Simulation summary

1. junction with 4 atomic layers of NaCl-type TiN(001) sandwiched between bcc Mo(110) electrodes, stack listed bottom to top, 7:5:7 surface unit cells, maximum strain 2.6%, twist between close-packed rows of successive crystals 9° then 9°: r²SCAN + Landauer transport (remark: this method missed its lab check on sharp joins of pure metals; an idealized interface) specific resistance 1.72 fΩ m², mean electron reflection probability 67.6 %, Landauer conductance per unit area 0.3936 ×10¹⁵ S/m²
2. Mo(CO)5* → Mo(CO)4* + CO* on Si-terminated tetragonal MoSi2(112): RPBE//rev-vdW-DF2 (remark: this method puts whole depositions too far uphill) reaction energy E_rxn, non-interacting separate adsorbates 0.12 eV
3. second intermediate minimum on the reaction path for Si–N bond rupture by H2O with HF assistance in the water-solvated SiN_x model cluster Si(NH2)2(OH)-NHSiH3, 3 further explicit waters, etchant at 1 mol/L, associative path; at this point: adduct: B3LYP-D4/C-PCM internuclear distance of the scissile Si–N bond to the leaving group 1.735 angstrom
4. low-density a-InGaZnO4 (ρ = 5.53 g/cm³), metal with a share of the trapped electrons at an O vacancy holding one H (charge -1; with two electrons trapped on metals): r²SCAN ΔSCF (remark: not checked against measurements; a learned potential made the glass; some sites may ionize in a larger cell; some sites aren't minima in HSE06; some sites include a lasting rearrangement of the glass; most sites are probably less stable than at charge +1) 1σ spread of the In 3d core-level binding-energy shift over 26 sites where that atom is In 0.29 eV, 1σ spread of the Zn 2p core-level binding-energy shift over 10 sites where that atom is Zn 0.42 eV
5. Ir (Fm-3m), Sn substituting for Ir at the unstable stacking fault for 1/6[11-2] slip on (111): PBEsol on r²SCAN geometries (remark: not checked against measurements) segregation energy at the site closest to the fault plane (negative = bound) -0.334 eV
6. NiSi (Pnma), isostructural with MnP, b axis shortest and c longest, compressed in the [100] direction and otherwise free to deform: r²SCAN lateral strain in the [010] direction at 12% axial compression 7.3 %, lateral strain in the [010] direction at 12.5% axial compression 7.5 %, lateral strain in the [010] direction at 12.8% axial compression 7.5 %, lateral strain in the [010] direction at 13% axial compression 6.7 %, lateral strain in the [010] direction at 14% axial compression 6.4 %
7. gas-phase reaction SiH(CH3)3 + HI → SiHI(CH3)2 + CH4: transition-state theory with Eckart tunneling on CCSD(T)//ωB97X-D3(BJ) (remark: the same calculation in ωB97M-V missed its lab check on rates; its basis overbinds saddles with such heavy atoms, so the barrier is probably too low) log10 of the high-pressure-limit rate constant (cm³ molecule⁻¹ s⁻¹) at 100 °C -33.7, log10 of the high-pressure-limit rate constant (cm³ molecule⁻¹ s⁻¹) at 200 °C -29.4, log10 of the high-pressure-limit rate constant (cm³ molecule⁻¹ s⁻¹) at 300 °C -26.5, log10 of the high-pressure-limit rate constant (cm³ molecule⁻¹ s⁻¹) at 400 °C -24.5
8. isolated slab with 12 metal-atom layers built from bulk ferroelectric Pca21 HfO2 in the (010) orientation, bulk polarization along c, pristine surfaces: r²SCAN+rVV10 (remark: the same calculation in HSE06 missed its lab check; the k-mesh can miss a band edge) ionisation energy from the bulk band edge (mean of both faces) 7.75 eV
9. clean Cu(111), S atom (bonded to H and C, and to Cu of the surface) of intact adsorbed BuSH, surface concentration Γ = 1.14 nm⁻²: PBEsol ΔSCF on r²SCAN+rVV10 geometries (remark: its lab check passed, but had no case like this) S 2p3/2 core-level binding energy (CLBE, Fermi-level reference, aligned to one measured peak) 163.56 eV
10. Hf(HCl)(NH) on Hf/N-terminated HfN(100): optB88-vdW//rev-vdW-DF2 (remark: the same calculation in rev-vdW-DF2 missed its lab check; the program warned about an electronic state; some starts fell apart, so it may be short-lived) formation energy relative to Hf(s), HCl(g), NH3(g) and H2(g) -0.29 eV
11. aqueous equilibrium [Ce(H2O)9]⁴⁺ + F⁻ ⇌ [CeF(H2O)7]³⁺ + 2 H2O: r²SCAN-D4/SMD//B3LYP-D4 with 12 explicit outer waters (remark: the same calculation in ωB97M-V/SMD missed its lab check; the method's mean absolute error on like measurements is 1.9 log units) base-10 logarithm of the binding constant K at 25 °C 6.9
12. h-BN, silicon-on-nitrogen substitution (SiN), best-case growth conditions for incorporation, μ_Si = 0 eV and μ_N = -2.75 eV with the elemental standard states as zero: r²SCAN+rVV10 with HSE06 band edges + a polaron self-interaction correction (remark: not converged with the cell's size; not checked against measurements) defect formation energy at the valence band maximum (q = 0) 6.45 eV, formation energy for EF in the middle of the band gap 6.45 eV
13. 0.463 at.% In-substituted Si (Fd-3m, impurity density 2.3×10²⁰ cm⁻³), neutral dopants in a periodic supercell, undoped r2SCAN lattice parameters, without SOC: LAK on r²SCAN geometries (remark: not checked against measurements) ratio of free-hole concentration to dopant concentration 1
14. fifth intermediate in the aqueous cleavage of the Si-N bond of Si(NH2)3-NHSiH3 (a cluster model of silicon nitride) by water (helped by H2SO4), 3 further explicit waters, etchant at 1 mol/L, its parts already together, associative path; at this point: adduct: ωB97M-V/SMD//B3LYP-D4 Wiberg bond index (WBI) for the Si-N bond to the departing group 0.68, IAO net charge q(Si) of the central atom 1.73 e, q_IAO(leaving N) -1.19 e
15. ferroelectric orthorhombic (Pca2_1) Hf0.5Zr0.5O2 with 6.25% uncompensated oxygen vacancies (per O site), fully relaxed (zero stress), one Hf16Zr16O60 SQS realization, single ferroelectric domain, Voigt axes 1 ∥ long lattice vector and 3 ∥ P counted from fluorite: HSE (remark: not checked against measurements) C44 93 GPa, C55 88 GPa, C66 130 GPa
16. the gas-phase reaction InCl3(thf) → InCl3 + THF, thf: tetrahydrofuran: a collision-limit estimate on r²SCAN-D4//PBE0-D3(BJ) (remark: not checked against measurements) upper bound on log10(k∞/s⁻¹) at 200 °C 5.8, upper bound on log10(k∞/s⁻¹) at 300 °C 7.9, upper bound on log10(k∞/s⁻¹) at 400 °C 9.4